## orthorhombic LaBiSe3 [Cmcm]
AMSET without the carriers' screening of phonons (r²SCAN's bands fitted to HSE06's, with spin-orbit coupling) results
AMSET-calculated hole mobility μh at 900 K: 20 cm²/(V s)
peak thermoelectric power factor (PF) for holes calculated with AMSET at 900 K: 7.3 μW/(cm K²)
S (AMSET, p = 10¹⁹ cm⁻³, T = 900 K): 279 uV/K
maximum p-type thermoelectric figure of merit at 900 K (assumed κL): 0.35
AMSET-calculated p-type mobility at 900 K along the axis with the second-highest mobility: 21 cm²/(V s)
hole POP scattering rate at 900 K (undoped crystal): 254.1 per ps

## orthorhombic Ag2ZnIn2S5 [C222_1], temperature: 900, carriers: holes, doping: 19
AMSET, without screening, in r²SCAN with spin-orbit coupling results
AMSET-calculated hole mobility μh at 900 K: 2 cm²/(V s)
S (AMSET, p = 10¹⁹ cm⁻³, T = 900 K): 558 uV/K
peak thermoelectric power factor (PF) for holes calculated with AMSET at 900 K: 5.2 μW/(cm K²)

## tetragonal MgBeSi2P4 [I-4]
AMSET without the carriers' screening of phonons (r²SCAN's bands fitted to HSE06's, with spin-orbit coupling) results
AMSET-calculated hole mobility μh at 900 K: 20 cm²/(V s)
peak thermoelectric power factor (PF) for holes calculated with AMSET at 900 K: 41.7 μW/(cm K²)
S (AMSET, p = 10¹⁹ cm⁻³, T = 900 K): 546 uV/K
maximum p-type thermoelectric figure of merit at 900 K (assumed κL): 1.82
AMSET-calculated p-type mobility at 900 K along the axis with the second-highest mobility: 20 cm²/(V s)
hole POP scattering rate at 900 K (undoped crystal): 84.2 per ps

## monoclinic CdBe2Te3 [Cc]
AMSET without the carriers' screening of phonons (r²SCAN's bands fitted to HSE06's, with spin-orbit coupling) results
AMSET-calculated hole mobility μh at 900 K: 22 cm²/(V s)
peak thermoelectric power factor (PF) for holes calculated with AMSET at 900 K: 16.4 μW/(cm K²)
S (AMSET, p = 10¹⁹ cm⁻³, T = 900 K): 418 uV/K
maximum p-type thermoelectric figure of merit at 900 K (assumed κL): 0.89
AMSET-calculated p-type mobility at 900 K along the axis with the second-highest mobility: 22 cm²/(V s)
hole POP scattering rate at 900 K (undoped crystal): 131.5 per ps

## tetragonal Ag2BeSiTe4 [I-42m], temperature: 900, bands: hse06, carriers: holes, doping: 19
AMSET without the carriers' screening of phonons (r²SCAN's bands fitted to HSE06's, with spin-orbit coupling) results
AMSET-calculated hole mobility μh at 900 K: 31 cm²/(V s)
AMSET-calculated p-type mobility at 900 K along the axis with the second-highest mobility: 34 cm²/(V s)
relative contribution of polar optical phonons to hole scattering in the pure crystal at 900 K: 90 %
hole POP scattering rate at 900 K (undoped crystal): 84.4 per ps
AMSET carrier mobility at a p-type doping level of 10¹⁹ cm⁻³ and T = 900 K: 25 cm²/(V s)
p-type conductivity at p = 10¹⁹ cm⁻³ and 900 K (AMSET): 40 S/cm

## tetragonal Cd4BeS5 [I-4]
AMSET without the carriers' screening of phonons (r²SCAN's bands fitted to HSE06's, with spin-orbit coupling) results
AMSET-calculated hole mobility μh at 900 K: 4 cm²/(V s)
peak thermoelectric power factor (PF) for holes calculated with AMSET at 900 K: 12.0 μW/(cm K²)
S (AMSET, p = 10¹⁹ cm⁻³, T = 900 K): 545 uV/K
maximum p-type thermoelectric figure of merit at 900 K (assumed κL): 0.74
AMSET-calculated p-type mobility at 900 K along the axis with the second-highest mobility: 4 cm²/(V s)
hole POP scattering rate at 900 K (undoped crystal): 391.8 per ps

## trigonal ZrGe2O6 [P-31m]
AMSET without the carriers' screening of phonons (r²SCAN's bands fitted to HSE06's, with spin-orbit coupling) results
AMSET-calculated hole mobility μh at 900 K: 1 cm²/(V s)
peak thermoelectric power factor (PF) for holes calculated with AMSET at 900 K: 4.2 μW/(cm K²)
S (AMSET, p = 10¹⁹ cm⁻³, T = 900 K): 624 uV/K
maximum p-type thermoelectric figure of merit at 900 K (assumed κL): 0.35
AMSET-calculated p-type mobility at 900 K along the axis with the second-highest mobility: 0.0 cm²/(V s)
hole POP scattering rate at 900 K (undoped crystal): 850.4 per ps

## triclinic TeSe3O [P1]
AMSET without the carriers' screening of phonons (r²SCAN's bands fitted to HSE06's, with spin-orbit coupling) results
AMSET-calculated hole mobility μh at 900 K: 3 cm²/(V s)
peak thermoelectric power factor (PF) for holes calculated with AMSET at 900 K: 2.9 μW/(cm K²)
S (AMSET, p = 10¹⁹ cm⁻³, T = 900 K): 449 uV/K
maximum p-type thermoelectric figure of merit at 900 K (assumed κL): 0.24
AMSET-calculated p-type mobility at 900 K along the axis with the second-highest mobility: 2 cm²/(V s)
hole POP scattering rate at 900 K (undoped crystal): 489.0 per ps

## MgHgSi2P4 [I-4], temperature: 900, carriers: holes, doping: 19
AMSET, without screening, in r²SCAN with spin-orbit coupling results
AMSET-calculated hole mobility μh at 900 K: 7 cm²/(V s)
S (AMSET, p = 10¹⁹ cm⁻³, T = 900 K): 589 uV/K
peak thermoelectric power factor (PF) for holes calculated with AMSET at 900 K: 27.0 μW/(cm K²)

## monoclinic TiGe2O6 [C2/c]
AMSET without the carriers' screening of phonons (r²SCAN's bands fitted to HSE06's, with spin-orbit coupling) results
AMSET-calculated hole mobility μh at 900 K: 0.0 cm²/(V s)
peak thermoelectric power factor (PF) for holes calculated with AMSET at 900 K: 1.6 μW/(cm K²)
S (AMSET, p = 10¹⁹ cm⁻³, T = 900 K): 613 uV/K
maximum p-type thermoelectric figure of merit at 900 K (assumed κL): 0.14
AMSET-calculated p-type mobility at 900 K along the axis with the second-highest mobility: 0.0 cm²/(V s)
hole POP scattering rate at 900 K (undoped crystal): 973.9 per ps

## orthorhombic Mg2VN3 [Cmc2_1]
AMSET without the carriers' screening of phonons (r²SCAN's bands fitted to HSE06's, with spin-orbit coupling) results
AMSET-calculated hole mobility μh at 900 K: 2 cm²/(V s)
peak thermoelectric power factor (PF) for holes calculated with AMSET at 900 K: 8.7 μW/(cm K²)
S (AMSET, p = 10¹⁹ cm⁻³, T = 900 K): 559 uV/K
maximum p-type thermoelectric figure of merit at 900 K (assumed κL): 0.60
AMSET-calculated p-type mobility at 900 K along the axis with the second-highest mobility: 2 cm²/(V s)
hole POP scattering rate at 900 K (undoped crystal): 328.8 per ps

## orthorhombic TiSnO4 [Cmmm]
AMSET without the carriers' screening of phonons (r²SCAN's bands fitted to HSE06's, with spin-orbit coupling) results
AMSET-calculated hole mobility μh at 900 K: 1 cm²/(V s)
peak thermoelectric power factor (PF) for holes calculated with AMSET at 900 K: 2.1 μW/(cm K²)
S (AMSET, p = 10¹⁹ cm⁻³, T = 900 K): 473 uV/K
maximum p-type thermoelectric figure of merit at 900 K (assumed κL): 0.16
AMSET-calculated p-type mobility at 900 K along the axis with the second-highest mobility: 1 cm²/(V s)
hole POP scattering rate at 900 K (undoped crystal): 852.6 per ps

## Ag2CdSiTe4 [I-42m], temperature: 900, bands: hse06, carriers: holes, doping: 19
AMSET without the carriers' screening of phonons (r²SCAN's bands fitted to HSE06's, with spin-orbit coupling) results
AMSET-calculated hole mobility μh at 900 K: 20 cm²/(V s)
AMSET-calculated p-type mobility at 900 K along the axis with the second-highest mobility: 20 cm²/(V s)
relative contribution of polar optical phonons to hole scattering in the pure crystal at 900 K: 91 %
hole POP scattering rate at 900 K (undoped crystal): 115.8 per ps
AMSET carrier mobility at a p-type doping level of 10¹⁹ cm⁻³ and T = 900 K: 18 cm²/(V s)
p-type conductivity at p = 10¹⁹ cm⁻³ and 900 K (AMSET): 28 S/cm

## Ca2AsBr [R-3m], temperature: 900, bands: hse06, carriers: holes, doping: 19
AMSET without the carriers' screening of phonons (r²SCAN's bands fitted to HSE06's, without spin-orbit coupling) results
AMSET-calculated hole mobility μh at 900 K: 1 cm²/(V s)
AMSET-calculated p-type mobility at 900 K along the axis with the second-highest mobility: 1 cm²/(V s)
relative contribution of polar optical phonons to hole scattering in the pure crystal at 900 K: 94 %
hole POP scattering rate at 900 K (undoped crystal): 872.3 per ps
AMSET carrier mobility at a p-type doping level of 10¹⁹ cm⁻³ and T = 900 K: 1 cm²/(V s)
p-type conductivity at p = 10¹⁹ cm⁻³ and 900 K (AMSET): 1 S/cm

## tetragonal Cd2GeSiP4 [I-4], temperature: 900, bands: hse06, carriers: holes, doping: 19
AMSET without the carriers' screening of phonons (r²SCAN's bands fitted to HSE06's, with spin-orbit coupling) results
AMSET-calculated hole mobility μh at 900 K: 25 cm²/(V s)
AMSET-calculated p-type mobility at 900 K along the axis with the second-highest mobility: 23 cm²/(V s)
relative contribution of polar optical phonons to hole scattering in the pure crystal at 900 K: 91 %
hole POP scattering rate at 900 K (undoped crystal): 90.5 per ps
AMSET carrier mobility at a p-type doping level of 10¹⁹ cm⁻³ and T = 900 K: 20 cm²/(V s)
p-type conductivity at p = 10¹⁹ cm⁻³ and 900 K (AMSET): 31 S/cm

## triclinic CsSnSe3 [P-1]
AMSET without the carriers' screening of phonons (r²SCAN's bands fitted to HSE06's, with spin-orbit coupling) results
AMSET-calculated hole mobility μh at 900 K: 1 cm²/(V s)
peak thermoelectric power factor (PF) for holes calculated with AMSET at 900 K: 1.9 μW/(cm K²)
S (AMSET, p = 10¹⁹ cm⁻³, T = 900 K): 566 uV/K
maximum p-type thermoelectric figure of merit at 900 K (assumed κL): 0.16
AMSET-calculated p-type mobility at 900 K along the axis with the second-highest mobility: 1 cm²/(V s)
hole POP scattering rate at 900 K (undoped crystal): 1019.5 per ps

## chalcopyrite ZnSnP2
AMSET without the carriers' screening of phonons (r²SCAN's bands fitted to HSE06's, with spin-orbit coupling) results
AMSET-calculated hole mobility μh at 900 K: 54 cm²/(V s)
peak thermoelectric power factor (PF) for holes calculated with AMSET at 900 K: 69.0 μW/(cm K²)
S (AMSET, p = 10¹⁹ cm⁻³, T = 900 K): 479 uV/K
maximum p-type thermoelectric figure of merit at 900 K (assumed κL): 2.14
AMSET-calculated p-type mobility at 900 K along the axis with the second-highest mobility: 55 cm²/(V s)
hole POP scattering rate at 900 K (undoped crystal): 57.8 per ps

## olivine-type Mg2GeSe4
AMSET without the carriers' screening of phonons (r²SCAN's bands fitted to HSE06's, with spin-orbit coupling) results
AMSET-calculated hole mobility μh at 900 K: 2 cm²/(V s)
peak thermoelectric power factor (PF) for holes calculated with AMSET at 900 K: 3.7 μW/(cm K²)
S (AMSET, p = 10¹⁹ cm⁻³, T = 900 K): 507 uV/K
maximum p-type thermoelectric figure of merit at 900 K (assumed κL): 0.29
AMSET-calculated p-type mobility at 900 K along the axis with the second-highest mobility: 1 cm²/(V s)
hole POP scattering rate at 900 K (undoped crystal): 477.1 per ps

## monoclinic Zn3Se2S [Cc]
AMSET without the carriers' screening of phonons (r²SCAN's bands fitted to HSE06's, with spin-orbit coupling) results
AMSET-calculated hole mobility μh at 900 K: 8 cm²/(V s)
peak thermoelectric power factor (PF) for holes calculated with AMSET at 900 K: 14.2 μW/(cm K²)
S (AMSET, p = 10¹⁹ cm⁻³, T = 900 K): 484 uV/K
maximum p-type thermoelectric figure of merit at 900 K (assumed κL): 0.75
AMSET-calculated p-type mobility at 900 K along the axis with the second-highest mobility: 7 cm²/(V s)
hole POP scattering rate at 900 K (undoped crystal): 245.1 per ps

## Hg2WO4 [C2/c]
AMSET without the carriers' screening of phonons (r²SCAN's bands fitted to HSE06's, with spin-orbit coupling) results
AMSET-calculated hole mobility μh at 900 K: 2 cm²/(V s)
peak thermoelectric power factor (PF) for holes calculated with AMSET at 900 K: 3.2 μW/(cm K²)
S (AMSET, p = 10¹⁹ cm⁻³, T = 900 K): 489 uV/K
maximum p-type thermoelectric figure of merit at 900 K (assumed κL): 0.26
AMSET-calculated p-type mobility at 900 K along the axis with the second-highest mobility: 1 cm²/(V s)
hole POP scattering rate at 900 K (undoped crystal): 766.8 per ps

## HfGeO4 [I41/a]
AMSET without the carriers' screening of phonons (r²SCAN's bands fitted to HSE06's, with spin-orbit coupling) results
AMSET-calculated hole mobility μh at 900 K: 1 cm²/(V s)
peak thermoelectric power factor (PF) for holes calculated with AMSET at 900 K: 4.8 μW/(cm K²)
S (AMSET, p = 10¹⁹ cm⁻³, T = 900 K): 650 uV/K
maximum p-type thermoelectric figure of merit at 900 K (assumed κL): 0.41
AMSET-calculated p-type mobility at 900 K along the axis with the second-highest mobility: 1 cm²/(V s)
hole POP scattering rate at 900 K (undoped crystal): 720.2 per ps

## orthorhombic LiCaAs [Pnma]
AMSET without the carriers' screening of phonons (r²SCAN's bands fitted to HSE06's, with spin-orbit coupling) results
AMSET-calculated hole mobility μh at 900 K: 10 cm²/(V s)
peak thermoelectric power factor (PF) for holes calculated with AMSET at 900 K: 7.1 μW/(cm K²)
S (AMSET, p = 10¹⁹ cm⁻³, T = 900 K): 374 uV/K
maximum p-type thermoelectric figure of merit at 900 K (assumed κL): 0.41
AMSET-calculated p-type mobility at 900 K along the axis with the second-highest mobility: 9 cm²/(V s)
hole POP scattering rate at 900 K (undoped crystal): 292.8 per ps

## tetragonal SrTiN2 [P4/nmm]
AMSET without the carriers' screening of phonons (r²SCAN's bands fitted to HSE06's, with spin-orbit coupling) results
AMSET-calculated hole mobility μh at 900 K: 6 cm²/(V s)
peak thermoelectric power factor (PF) for holes calculated with AMSET at 900 K: 24.5 μW/(cm K²)
S (AMSET, p = 10¹⁹ cm⁻³, T = 900 K): 553 uV/K
maximum p-type thermoelectric figure of merit at 900 K (assumed κL): 1.20
AMSET-calculated p-type mobility at 900 K along the axis with the second-highest mobility: 8 cm²/(V s)
hole POP scattering rate at 900 K (undoped crystal): 373.4 per ps

## LuAl3C3 [P63/mmc]
AMSET without the carriers' screening of phonons (r²SCAN's bands fitted to HSE06's, with spin-orbit coupling) results
AMSET-calculated hole mobility μh at 900 K: 17 cm²/(V s)
peak thermoelectric power factor (PF) for holes calculated with AMSET at 900 K: 6.1 μW/(cm K²)
S (AMSET, p = 10¹⁹ cm⁻³, T = 900 K): 329 uV/K
maximum p-type thermoelectric figure of merit at 900 K (assumed κL): 0.42
AMSET-calculated p-type mobility at 900 K along the axis with the second-highest mobility: 7 cm²/(V s)
hole POP scattering rate at 900 K (undoped crystal): 239.6 per ps